When Mo-for-Ru substitution at the Σ5 (310)[001] symmetric tilt grain boundary in RuAl of CsCl type (Ru-site substitution, d = 1.7 Å from the GB plane, GB area per solute 0.84 nm²) is calculated with r2SCAN meta-GGA (remark: not checked against measurements), the ΔE$_{seg}$ from a substitutional site in bulk RuAl (negative = attractive) is -0.32 eV.